GGA-PBEsol run on Fe2Pt3Co3 (space group P4mm), (001) biaxial strain, ε = +2.4% finished: electronic DOS in a window of about ±0.2 eV centered on the Fermi energy = 0.929 states/eV per atom, spin polarisation of the electronic states near the Fermi level = -45.64 %, maximum spin magnetic moment on a single atom = 2.930 Bohr magnetons, average in-plane stress (σxx + σyy)/2 (tensile > 0) = 5.878 GPa
GGA-PBEsol run on Fe2Co3Ni3 (space group Pmmm) finished: electronic DOS in a window of about ±0.2 eV centered on the Fermi energy = 0.853 states/eV per atom, spin polarisation of the electronic states near the Fermi level = -55.02 %, maximum spin magnetic moment on a single atom = 2.647 Bohr magnetons
r²SCAN run on GdScFe4 (space group F-43m) (remark: not the ground state) finished: electronic DOS in a window of about ±0.2 eV centered on the Fermi energy = 0.839 states/eV per atom, spin polarisation of the electronic states near the Fermi level = -67.40 %, maximum spin magnetic moment on a single atom = 6.522 Bohr magnetons
PBEsol+D3 run on calcium copper oxychloride (space group I4/mmm), biaxially strained by +2% in the (001) plane, cell otherwise fixed finished: electronic DOS in a window of about ±0.2 eV centered on the Fermi energy = 0.134 states/eV per atom
GGA-PBE run on Pd3Ag3Sn2 (space group Pmm2) finished: electronic DOS in a window of about ±0.2 eV centered on the Fermi energy = 0.425 states/eV per atom
GGA-PBE run on Au2CuInSn (space group P3m1), biaxially strained by -4.5% in the (11-20) plane, cell otherwise fixed finished: electronic DOS in a window of about ±0.2 eV centered on the Fermi energy = 0.293 states/eV per atom, strain-induced change in total energy = 48.92 meV per atom, average in-plane stress (σxx + σyy)/2 (tensile > 0) = -9.646 GPa
GGA-PBEsol run on ordered SnS1.25Te0.5Se0.25, 2D sheet finished: electronic DOS in a window of about ±0.2 eV centered on the Fermi energy = 0.172 states/eV per atom
GGA-PBEsol run on hcp Al (space group P63/mmc) finished: electronic DOS in a window of about ±0.2 eV centered on the Fermi energy = 0.410 states/eV per atom, mean Fermi velocity ⟨vF⟩ = 15.03 10⁵ m/s, Voigt–Reuss–Hill shear modulus = 22.89 GPa, E_VRH = 62.63 GPa, elastic constant C11 = 121.7 GPa, elastic constant C12 = 61.84 GPa; vs experiment: Al (Fm-3m): shear modulus = 24.5 GPa (annealed), Young's modulus = 69 GPa (wire)
r²SCAN run on Sr2RuNbO6 (space group I4/m), (001) biaxial strain, ε = -1.6% finished: electronic DOS in a window of about ±0.2 eV centered on the Fermi energy = 0.256 states/eV per atom, spin polarisation of the electronic states near the Fermi level = -99.69 %, maximum spin magnetic moment on a single atom = 0.799 Bohr magnetons, strain-induced change in total energy = 6.965 meV per atom, average in-plane stress (σxx + σyy)/2 (tensile > 0) = -5.415 GPa
GGA-PBE run on L12 AgPt3 (space group Pm-3m), -3% uniaxial strain along [001] finished: electronic DOS in a window of about ±0.2 eV centered on the Fermi energy = 0.951 states/eV per atom, mean Fermi velocity ⟨vF⟩ = 4.022 10⁵ m/s, strain-induced change in total energy = 4.743 meV per atom, uniaxial stress (+ tensile, − compressive) = -2.962 GPa
rSCAN run on TiTaMo6 (space group P4/mmm), pressure: 1.5 GPa finished: electronic DOS in a window of about ±0.2 eV centered on the Fermi energy = 0.544 states/eV per atom
r²SCAN run on Hg4CI4 (space group I4/mmm) finished: electronic DOS in a window of about ±0.2 eV centered on the Fermi energy = 0.327 states/eV per atom
GGA-PBE run on CaCuSnO4 (space group I4mm) finished: electronic DOS in a window of about ±0.2 eV centered on the Fermi energy = 0.113 states/eV per atom
GGA-PBE run on C15 ScIr2 (space group Fd-3m), -0.8% biaxial strain in the (110) plane finished: electronic DOS in a window of about ±0.2 eV centered on the Fermi energy = 0.665 states/eV per atom, strain-induced change in total energy = 2.883 meV per atom, average in-plane stress (σxx + σyy)/2 (tensile > 0) = -3.349 GPa
RPBE run on ReAg (space group Cmmm) finished: electronic DOS in a window of about ±0.2 eV centered on the Fermi energy = 0.787 states/eV per atom, mean Fermi velocity ⟨vF⟩ = 5.657 10⁵ m/s
DFT-LDA run on Fe2RuPb (space group Fm-3m) finished: electronic DOS in a window of about ±0.2 eV centered on the Fermi energy = 1.342 states/eV per atom, mean Fermi velocity ⟨vF⟩ = 2.424 10⁵ m/s, spin polarisation of the electronic states near the Fermi level = -43.91 %, maximum spin magnetic moment on a single atom = 2.084 Bohr magnetons
DFT-LDA run on PbGe2C (space group P3m1) finished: electronic DOS in a window of about ±0.2 eV centered on the Fermi energy = 0.481 states/eV per atom, mean Fermi velocity ⟨vF⟩ = 6.870 10⁵ m/s
GGA-PBEsol run on alpha-WB (space group I41/amd), -2% biaxial strain in the (001) plane finished: electronic DOS in a window of about ±0.2 eV centered on the Fermi energy = 0.289 states/eV per atom
RPBE run on TiNbSiGe (space group Pmm2), +1% biaxial strain in the (001) plane finished: electronic DOS in a window of about ±0.2 eV centered on the Fermi energy = 0.557 states/eV per atom
GGA-PBEsol run on Ag3Al5 (space group Amm2) finished: electronic DOS in a window of about ±0.2 eV centered on the Fermi energy = 0.343 states/eV per atom
r²SCAN run on PbGePBi (space group R3m), lattice fixed to that of PbSnPBi finished: electronic DOS in a window of about ±0.2 eV centered on the Fermi energy = 0.365 states/eV per atom, mean Fermi velocity ⟨vF⟩ = 7.233 10⁵ m/s
DFT-LDA run on ordered HgSe0.5Te0.5 (space group C2/m), lattice fixed to that of Pb2SeTe finished: electronic DOS in a window of about ±0.2 eV centered on the Fermi energy = 0.218 states/eV per atom
r²SCAN run on ZrNbN2 (space group P-6m2), (0001) biaxial strain, ε = +1.5% finished: electronic DOS in a window of about ±0.2 eV centered on the Fermi energy = 0.430 states/eV per atom, mean Fermi velocity ⟨vF⟩ = 4.094 10⁵ m/s, strain-induced change in total energy = 9.875 meV per atom, average in-plane stress (σxx + σyy)/2 (tensile > 0) = 9.157 GPa
optB88-vdW run on CuSn3O4 (space group P4mm), +3% biaxial strain in the (001) plane finished: electronic DOS in a window of about ±0.2 eV centered on the Fermi energy = 0.234 states/eV per atom